Computed values

Ti(0001) (P6_3/mmc) on a BaCu4S3(021) (Cmcm) substrate / r2SCAN+rVV10 (remark: this method failed a lab check: work of separation) / work per unit area to separate the interface into two free surfaces: 3.19 J m-2
Pnma SrSnO3(001) on F-43m BeTe(110) / r2SCAN+rVV10 / work per unit area to separate the interface into two free surfaces: 1.78 J m-2 / minimum atom–atom distance between film and substrate: 1.47 Å / interface dipole: -0.381 eV
CaSO4(010) (Cmcm) on a HfO2(100) (Pca2_1) substrate / r2SCAN+rVV10 / work per unit area to separate the interface into two free surfaces: 0.830 J m-2 / minimum atom–atom distance between film and substrate: 2.36 Å / interface dipole: -0.579 eV
Fm-3m KF(100) on Fm-3m ZrO2(111) / r2SCAN+rVV10 / work per unit area to separate the interface into two free surfaces: 0.441 J m-2 / minimum atom–atom distance between film and substrate: 2.09 Å / interface dipole: -1.51 eV
NaCl(100) (Fm-3m) on a PtS(110) (P4_2/mmc) substrate, coincidence cell 2 / r2SCAN+rVV10 / work per unit area to separate the interface into two free surfaces: 0.307 J m-2 / minimum atom–atom distance between film and substrate: 2.61 Å / interface dipole: -1.19 eV
Fm-3m RbI(100) on Pmc21 ScAlN2(010) [wurtzite (10-10)] / r2SCAN+rVV10 / work per unit area to separate the interface into two free surfaces: 0.838 J m-2 / minimum atom–atom distance between film and substrate: 2.91 Å / interface dipole: -0.427 eV
F-43m GaN(110) on F-43m ScAuSn(110) / r2SCAN+rVV10 / work per unit area to separate the interface into two free surfaces: 2.19 J m-2 / minimum atom–atom distance between film and substrate: 2.11 Å / interface dipole: -0.240 eV
Pnnm CaCl2(010) on Pnma SrY2O4(001) / r2SCAN+rVV10 / work per unit area to separate the interface into two free surfaces: 0.810 J m-2 / minimum atom–atom distance between film and substrate: 2.20 Å / interface dipole: 1.77 eV
PbF2(110) (Fm-3m) on a GaAs(110) (F-43m) substrate / r2SCAN+rVV10 / work per unit area to separate the interface into two free surfaces: 0.854 J m-2 / minimum atom–atom distance between film and substrate: 1.91 Å / interface dipole: -1.43 eV
R-3c Al2O3(01-12) on Fm-3m PbTe(111), fit 2 / r2SCAN+rVV10 / work per unit area to separate the interface into two free surfaces: 0.425 J m-2 / minimum atom–atom distance between film and substrate: 2.59 Å / interface dipole: 0.234 eV
BN(110) (F-43m) on a ZnSnSb2(110) (I-42d) substrate / r2SCAN+rVV10 / work per unit area to separate the interface into two free surfaces: 0.328 J m-2 / minimum atom–atom distance between film and substrate: 2.26 Å / interface dipole: 0.448 eV
DyCl3(010) (Cmcm) on a ZnS(110) (F-43m) substrate / r2SCAN+rVV10 / work per unit area to separate the interface into two free surfaces: 0.195 J m-2 / minimum atom–atom distance between film and substrate: 3.24 Å / interface dipole: -0.188 eV
GeO2(101) (P4_2/mnm) on a BN(0001) (P6_3/mmc) substrate / r2SCAN+rVV10 / work per unit area to separate the interface into two free surfaces: 0.361 J m-2 / minimum atom–atom distance between film and substrate: 2.91 Å / interface dipole: 0.181 eV
MgO(100) (Fm-3m) on a CdSe(10-10) (P6_3mc) substrate / r2SCAN+rVV10 / work per unit area to separate the interface into two free surfaces: 0.353 J m-2 / minimum atom–atom distance between film and substrate: 2.33 Å / interface dipole: -1.14 eV
GdGaO3(100) (Pnma) on a BN(110) (F-43m) substrate / r2SCAN+rVV10 / work per unit area to separate the interface into two free surfaces: 1.54 J m-2 / minimum atom–atom distance between film and substrate: 1.54 Å / interface dipole: -2.52 eV
BeF2(10-10) (P3_121) on a ScNbO4(010) (P2/c) substrate / r2SCAN+rVV10 / work per unit area to separate the interface into two free surfaces: 1.55 J m-2 / minimum atom–atom distance between film and substrate: 1.65 Å / interface dipole: 2.22 eV
SrNbO3(010) (Pnma) on a Ni3Sn4(001) (C2/m) substrate / r2SCAN+rVV10 / work per unit area to separate the interface into two free surfaces: 1.72 J m-2 / minimum atom–atom distance between film and substrate: 1.95 Å / ΔΦ (SrNbO3 relative to Ni3Sn4): -2.35 eV
SrF2(110) (Fm-3m) on an InGaP2(100) (P-4m2) [zincblende (110)] substrate, coincidence cell 3 / r2SCAN+rVV10 / work per unit area to separate the interface into two free surfaces: 0.424 J m-2 / minimum atom–atom distance between film and substrate: 1.87 Å / interface dipole: -1.79 eV
Pnma CoB(210) on Pnma CaSnO3(010) / r2SCAN+rVV10 (remark: this method failed a lab check: work of separation) / work per unit area to separate the interface into two free surfaces: 1.85 J m-2
Cu(111) (Fm-3m) on a Bi2Ru2O7(111) (Fd-3m) substrate / r2SCAN+rVV10 / work per unit area to separate the interface into two free surfaces: 1.70 J m-2 / minimum atom–atom distance between film and substrate: 1.93 Å
Im-3m Mo(100) on P42/mnm MgF2(110), fit 3 / r2SCAN+rVV10 (remark: this method failed a lab check: work of separation) / work per unit area to separate the interface into two free surfaces: 0.913 J m-2
W(110) (Im-3m) on a V2B3(111) (Cmcm) substrate, coincidence cell 2 / r2SCAN+rVV10 / work per unit area to separate the interface into two free surfaces: 4.82 J m-2 / minimum atom–atom distance between film and substrate: 2.14 Å / ΔΦ (W relative to V2B3): 0.254 eV
Fm-3m CaS(100) on Fm-3m TbN(100) / r2SCAN+rVV10 / work per unit area to separate the interface into two free surfaces: 0.535 J m-2 / minimum atom–atom distance between film and substrate: 2.70 Å / interface dipole: -0.115 eV
Fm-3m Ir(100) on Pnma MoO3(100) / r2SCAN+rVV10 (remark: this method failed a lab check: work of separation) / work per unit area to separate the interface into two free surfaces: 1.26 J m-2